Crystal	Method	Remark	Thermochemical reaction threshold ΔE(0 K) [eV]
gas-phase dissociative electron attachment e⁻ + ZnH(OtBu) → ZnH⁻ + OtBu	PBE0-D3(BJ)//ωB97X-D3(BJ)	not checked against measurements	2.85